## HfZrTi2Si8 (Pm, No. 6), +1.6% biaxial strain parallel to (100), zero out-of-plane strain
optB88-vdW results
density of states N(E) averaged over approximately E_F ± 0.4 eV: 0.306 states/eV per atom

## zinc telluride (ZnTe) (R-3m, No. 166)
PET-OMAD-S+D3(BJ) (machine-learned potential) results
compression modulus: 35 GPa
expt.: ZnTe (F-43m): bulk modulus = 50.9 GPa

## Ta6ON5 (I4/mmm, No. 139)
r2SCAN results
cell volume per atom: 12.6 Å3/atom

## C12H4F4Cl2Se2 (P-1, No. 2), -1% strain applied along the [010] axis
rVV10 results
strain energy per atom: 0.324 meV/atom
uniaxial stress (tension positive): -0.817 GPa

## Hf2WCo3AlGe2 (Pm), on the lattice of Ti2WCo3AlGe2
PBEsol results
density of states N(E) averaged over approximately E_F ± 0.2 eV: 0.578 states/eV per atom

## CdZn4SSe4 (I-4m2)
PET-OMat-S (machine-learned potential) results
cell volume per atom: 24.0 Å3/atom

## antimony tritelluride (Sb2Te3) (Fmm2, No. 42)
r²SCANh results
calculated E_g (direct): 0.491 eV

## RuPt (Pm-3m)
PBEsol results
density of states N(E) averaged over approximately E_F ± 0.2 eV: 1.425 states/eV per atom
mean carrier speed at the Fermi energy: 3.987 10⁵ m/s